Calculated properties

With r2SCAN, we obtain for Ce$_2$Ni$_3$Si$_5$ (Ibam) a net spin moment of 0.00 μB/atom.

Calculations on Y$_3$Ni$_4$P$_4$ (Immm) with r2SCAN yield a net spin moment of 0.00 μB/atom.